crystal	symmetry	system	theory	remark	result
hydroxylated monoclinic HfO2(-111), with 2.3 terminal OH and 2.3 bridging OH per nm²	-	C atom (bonded to 3 H and C; one of 3 alike) of intact adsorbed (2,4-dimethylpentadienyl)(ethylcyclopentadienyl)ruthenium, coverage 0.76 per nm²	HSE06 ΔSCF on r²SCAN+rVV10 geometries	not checked against measurements	core-level C 1s binding-energy shift (relative to C bonded to 3 H and C in gaseous Ru(EtCp)(dmpd), C-C 1.50 Å) -0.23 eV
(2×2)-O/Ru(0001) (0.25 ML, hcp hollow)	-	C atom (bonded to 2 F, and to 2 Ru of the surface) of intact adsorbed CF2, adsorbate coverage of 0.99 per nm²	r²SCAN ΔSCF on r²SCAN+rVV10 geometries	not checked against measurements; at best metastable, as a reacted form is lower	XPS chemical shift of C 1s vs. C bonded to 2 F in CF2(g) (adsorbate-free surface work function added) -6.27 eV; C 1s binding-energy shift excluding final-state relaxation, with the pre-adsorption surface work function added (reference: C bonded to 2 F in gas-phase CF2) -0.44 eV; final-state (FS) term of the C 1s CLS (ref. C bound to 2 F in CF2 gas, adsorbate-free surface WF added) -5.83 eV
bare Mo(110)	-	C atom (in C8H24N4Ta; bonded to 3 H and N; one of 8 alike) of reacted Ta(NMe2)5 (split into C8H24N4Ta (on Mo) and C2H6N (on Mo)), coverage 0.89 per nm²	RPBE ΔSCF on r²SCAN+rVV10 geometries	not checked against measurements; other products may be lower; the hole is probably overscreened in this small cell; a charge-transfer final state, so the main line may lie higher	C 1s binding energy plus the adsorbate-free surface's work function, minus the 1s binding energy of C bonded to 3 H and N in gas-phase Ta(NMe2)5 -0.11 eV
α-cristobalite SiO2(101) with 2.4 OSiMe3 and 2.4 OH per nm²	-	C atom (in a molecule with no bond to the surface; bonded to 2 H and 2 C) of intact adsorbed EtCOOH, coverage 0.61 per nm²	r²SCAN ΔSCF on r²SCAN+rVV10 geometries	not checked against measurements; one of several forms of this termination; at best metastable, as a reacted form is lower	core-level C 1s binding-energy shift (relative to C bonded to 2 H and 2 C in gaseous EtCOOH) -0.99 eV; initial-state part of the C 1s shift (relative to C bonded to 2 H and 2 C in gaseous EtCOOH) -0.10 eV; final-state (screening) part of the C 1s shift (relative to C bonded to 2 H and 2 C in gaseous EtCOOH) -0.89 eV
4H-silicon carbide	P6_3mc	Ir interstitial (Ir_i), 4H polytype, charge +1, atom: C with 2 Si at 1.77 to 1.85 Å and 1 Ir at 1.83 Å, 1.8 Å from the defect	HSE06 ΔSCF on r²SCAN geometries	such values missed their lab check	C 1s core-level shift relative to the same site in the perfect crystal 0.75 eV; C 1s binding energy minus its site-averaged value in the defect-free lattice 0.73 eV
pristine Ir(111)	-	C atom (bonded to 3 H and Al; C-Al 1.98 Å) of intact adsorbed AlHMe2, adsorbate coverage of 0.98 per nm²	RPBE ΔSCF on r²SCAN+rVV10 geometries	not checked against measurements; at best metastable, as a reacted form is lower	core-level C 1s binding-energy shift (relative to C bonded to 3 H and Al in gaseous AlHMe2, after adding the adsorbate-free surface's work function) -1.22 eV
bare amorphous Al2O3	-	C atom (in CH3; bonded to 3 H, and to Al of the surface) of reacted SiMe3(NMe2) (split into C4H12NSi (on Al and O) and CH3 (on Al)), coverage 0.90 per nm²	r²SCAN ΔSCF on r²SCAN+rVV10 geometries	not checked against measurements; one small patch, and a learned potential made the glass; other products may be lower	C 1s core-level shift (CLS) from the C site with 3 H and one Si as nearest neighbors in an isolated DMATMS molecule -0.67 eV; C 1s core-level shift in the initial-state approximation, referenced to C bonded to 3 H and Si in gaseous Me3SiNMe2 0.20 eV; ΔBE_FS(C 1s) (final-state term, vs C bonded to 3 H and Si in gas-phase Me3SiNMe2) -0.87 eV
pristine W(110)	-	C atom (in C8H23HfN4; bonded to 2 H and N, and to 3 W of the surface) of reacted Hf(NMe2)4 (split into C8H23HfN4 (on W) and H (on W)), adsorbate coverage of 0.88 per nm²	r²SCAN ΔSCF on r²SCAN+rVV10 geometries	not checked against measurements; other products may be lower	core-level C 1s binding-energy shift (relative to C bonded to 3 H and N in gaseous Hf(NMe2)4, a mean over 8 such atoms, after adding the adsorbate-free surface's work function) -0.54 eV; initial-state part of the C 1s shift (relative to C bonded to 3 H and N in gaseous Hf(NMe2)4, a mean over 8 such atoms, after adding the adsorbate-free surface's work function) 2.75 eV; final-state (screening) part of the C 1s shift (relative to C bonded to 3 H and N in gaseous Hf(NMe2)4, a mean over 8 such atoms, after adding the adsorbate-free surface's work function) -3.29 eV
structurally distorted (100)-oriented cubic TaN with a bare surface	-	C atom (bonded to 3 H and C; one of 6 alike) of intact adsorbed SiH2(NHtBu)2, adsorbate coverage of 0.65 per nm²	PBEsol ΔSCF on r²SCAN+rVV10 geometries	not checked against measurements; the thin slab distorts; the surface is metastable, as it has a lower form; the slab is probably too thin, so it may be 0.4 eV off; the hole is probably overscreened in this small cell	core-level C 1s binding-energy shift (relative to C bonded to 3 H and C in gaseous SiH2(NHtBu)2, after adding the adsorbate-free surface's work function) -0.60 eV
surface-hydroxylated anatase TiO2(001) (4.7 OH_t/nm²)	-	C atom (in C3H8O2Ti; bonded to H, O and 2 C) of the adsorbed product of the step (O)2Ti(OiPr)2* + H2O → (O)2Ti(OH)(OiPr)* + iPrOH (earlier: Ti(OiPr)4 binds at O-H and loses OiPr as iPrOH, then the grafted group loses OiPr as iPrOH to another O-H), adsorbate coverage of 0.78 per nm²	HSE06 ΔSCF on r²SCAN+rVV10 geometries	not checked against measurements; the real surface's full reconstruction is left out; the product may have lower forms	core-level C 1s binding-energy shift (relative to C bonded to H, O and 2 C in gaseous Ti(OiPr)4) -0.15 eV
(0001) face of GaN with three quarters of its outermost gallium atoms bound to NH2 and the remainder to NH3	-	C atom (in C2H3O2, which has no bond to the surface; bonded to 2 O and C) of reacted acetic acid (split into C2H3O2 (with no bond to the surface) and H (on N)), adsorbate coverage of 0.95 per nm²	r²SCAN ΔSCF on r²SCAN+rVV10 geometries	not checked against measurements; the slab has an unscreened polarization field; other products may be lower	BE(C 1s) − BE(C 1s, C bonded to 2 O and C in AcOH gas) -3.46 eV; C 1s chemical shift in the initial-state approximation, referenced to carbon bonded to 2 O and one C in the free AcOH molecule -1.80 eV; C 1s final-state shift vs. C with 2 O and one C as nearest neighbors in AcOH vapor -1.66 eV
pristine Co(0001)	-	C atom (bonded to 3 H and Al) of intact adsorbed AlMe2Cl, adsorbate coverage of 1.19 per nm²	r²SCAN ΔSCF on r²SCAN+rVV10 geometries	not checked against measurements; partly dissociated, with a bond stretched by over 18%; at best metastable, as a reacted form is lower; the hole is probably overscreened in this small cell	vacuum-referenced C 1s BE shift (adsorbate-free substrate's work function added) from the vapor-phase Me2AlCl value for C with bonds to 3 H and Al -1.36 eV; final-state (screening) part of the C 1s shift (relative to C bonded to 3 H and Al in gaseous AlMe2Cl, after adding the adsorbate-free surface's work function) -1.91 eV
pristine surface of amorphous InGaZnO4	-	C atom (bonded to 3 H and Si; one of 3 alike) of intact adsorbed SiMe3(NMe2), adsorbate coverage of 0.86 per nm²	PBEsol ΔSCF on r²SCAN+rVV10 geometries	not checked against measurements; one small patch, and a learned potential made the glass	C 1s core-level shift (CLS) from the C site with 3 H and one Si as nearest neighbors in an isolated DMATMS molecule 0.24 eV
bare, unpassivated (001) surface of the C54 polymorph of TiSi2	-	C atom (bonded to 3 H and C, and to Ti of the surface) of intact adsorbed SiH3(NiPr2), adsorbate coverage of 0.64 per nm²	PBEsol ΔSCF on r²SCAN+rVV10 geometries	not checked against measurements; the thin slab distorts; the surface is metastable, as it has a lower form; a bond of the surface opens	C 1s CLS (reference: C bonded to 3 H and C in SiH3(NiPr2) gas, adsorbate-free surface WF added) -1.47 eV
hydroxylated wurtzite ZnO(10-10) with 3.0 terminal OH, 3.0 bridging OH and 3.0 H2O per nm²	-	C atom (in C4H12NSi; bonded to 3 H and C; one of 2 alike) of the adsorbed product of the step O-H* + SiH2(NEt2)2 → O-SiH2(NEt2)* + HNEt2, adsorbate coverage of 0.75 per nm²	HSE06 ΔSCF on r²SCAN+rVV10 geometries	not checked against measurements; the product may have lower forms	carbon 1s binding-energy shift relative to gas-phase SiH2[N(C2H5)2]2 C bonded to 3 H and C -0.74 eV
(010)-oriented β-Ga2O3 with a hydroxylated surface (terminal OH: 5.8 × 10¹⁴ cm⁻², bridging OH: 5.8 × 10¹⁴ cm⁻²)	-	C atom (in C4H10Ga; bonded to 3 H and C; C-C 1.53 Å) of the adsorbed product of the step O-H* + GaEt3 → O-GaEt2* + C2H6, adsorbate coverage of 0.73 per nm²	PBEsol ΔSCF on r²SCAN+rVV10 geometries	not checked against measurements; the product may have lower forms	ΔBE(C 1s) vs. C bonded to 3 H and C in GaEt3(g) -0.52 eV
a-Si3N4 with 4.3 NH2/nm² and 4.3 NH/nm²	-	C atom (in a molecule with no bond to the surface; bonded to 2 H and 2 C; 2.4 Å above the adsorbate-free surface's top heavy atom) of intact adsorbed Ru(EtCp)2, adsorbate coverage of 0.86 per nm²	r²SCAN ΔSCF on r²SCAN+rVV10 geometries	not checked against measurements; one small patch, and a learned potential made the glass; the surface is metastable, as it has a lower form	core-level C 1s binding-energy shift (relative to C bonded to 2 H and 2 C in gaseous Ru(EtCp)2) -0.89 eV; initial-state part of the C 1s shift (relative to C bonded to 2 H and 2 C in gaseous Ru(EtCp)2) -0.11 eV; final-state (screening) part of the C 1s shift (relative to C bonded to 2 H and 2 C in gaseous Ru(EtCp)2) -0.78 eV